Calculated properties

[DFT (r2SCAN)] TiRh3Ga2 [#65]: mean interband ε″ (800–2500 nm) = 20